We ran rev-vdW-DF2//r2SCAN+rVV10 on the etch step (*O)3Si(CH3) + O(g) → (*O)3Si(CH2•) + OH(g) (O• taking H) on α-cristobalite SiO₂(101) with 4.9 Q3 silanols per nm² (lateral cell area of 1.63 nm²) (remark: not checked against measurements) and found that its adsorption energy before reaction (negative if bound) is -0.32 eV and its reaction energy at infinite separation of both reactants and products is -0.10 eV.
We ran RPBE//r2SCAN+rVV10 on the reaction GeH4(g) + Cl* → H* + GeH3Cl(g) (exchange with a surface group; the two bonds swap partners) at a surface Si atom that is rebonded to a step on stepped Si(001)-2x1:Cl surface, SB steps, rebonded edge structure (4.73 nm² slab cell) (remark: not checked against measurements) and found that its adsorption energy before reaction (negative if bound) is 0.26 eV, its E_rxn (separated products vs. separated reactants) is 0.08 eV, its product-complex energy relative to the separated reactants (products adsorbed, not yet desorbed) is 0.86 eV and its E_des of the gaseous product is -0.78 eV.
When the reaction SiH2Cl2(g) + H* → SiH2Cl* + HCl(g) (exchange with a surface group; the two bonds swap partners) at a surface C atom at a step's edge on H-passivated 4H-SiC(0001) surface with bilayer steps (2.62 nm² slab cell) is calculated with r2SCAN+rVV10 (remark: not checked against measurements), the adsorption energy before reaction (negative if bound) is -0.30 eV, the E_rxn (separated products vs. separated reactants) is 1.21 eV, the product-complex energy relative to the separated reactants (products adsorbed, not yet desorbed) is 1.03 eV and the E_des of the gaseous product is 0.18 eV.
We ran rev-vdW-DF2//r2SCAN+rVV10 on the ligand transfer F* + CCl4 → Cl* + CFCl3, which hands Cl to a top Al atom (originally bonded to 3 O and 3 F) on fluorinated α-Al2O3(0001), with 15.3 F per nm² (1.37 nm² cell) (remark: not checked against measurements) and found that its adsorption energy before reaction (negative if bound) is -0.25 eV and its E_rxn for the most stable form of the surface found, isolated reactants to isolated products is 0.94 eV.
When the reaction BH3(g) → BH2* + H* (dissociative adsorption) at the two atoms of one dimer (bare Si and bare Si) on clean Si₀.₅Ge₀.₅(001)-(2×1) surface of a layer commensurate with the silicon lattice (−2.0% in-plane strain) (2.36 nm² slab cell) is calculated with rev-vdW-DF2//r2SCAN+rVV10 (remark: not checked against measurements; one random arrangement of the alloy), the adsorption energy before reaction (negative if bound) is -1.86 eV and the reaction energy from separated reactants to product is -1.81 eV.
When the reaction SnH4(g) → SnH3* + H* (dissociative adsorption) at two bonded surface atoms (bare Ge and bare Ge) on otherwise H-covered Ge(110) (1.36 nm² cell) is calculated with HSE06-D3(BJ)//r2SCAN+rVV10 (remark: not checked against measurements), the adsorption energy before reaction (negative if bound) is -0.60 eV and the reaction energy from separated reactants to product is -2.16 eV.
We ran HSE06-D3(BJ)//r2SCAN+rVV10 on the etch step *HfCl2 + HCl(g) → *HfCl2-Cl + H (on 1 O) (HCl splitting its H-Cl bond) on monoclinic HfO₂(1̄11) chlorinated to 2.3 terminal and 6.9 bridging Cl per square nanometre (at a site where one Hf atom starts bonded to O at 1.98, O at 2.03, O at 2.06, O at 2.17, O at 2.31, Cl at 2.42, Cl at 2.73 Å, 1.31 nm² cell) (remark: not checked against measurements; includes the strain of a crowded layer) and found that its adsorption energy before reaction (negative if bound) is -0.32 eV and its reaction energy relative to the separated reactants is 1.66 eV.
We ran r2SCAN+rVV10 on the etch step CHF3(g) → CHF2 (on 1 Si) + F (on 1 Si) (CHF3 breaking its C-F bond) on adsorbate-free NiSi(010) (space group Pnma, shortest lattice parameter b) (lateral cell area of 1.13 nm²) (remark: not checked against measurements; the surface is metastable, as it has a lower form) and found that its adsorption energy before reaction (negative if bound) is -0.26 eV and its reaction energy relative to the separated reactants is -2.50 eV.